LAK on r2SCAN geometries run on amorphous phase of InGaZnO₄ (270 K/ps quench), Ga atom (bonded to 4 O at 1.83 to 1.86 Å), defect-free, melt-quenched sample 3 (remark: such values missed their lab check; a learned potential made the glass) finished: ⁷¹Ga QCC (C_Q) = 9.5 MHz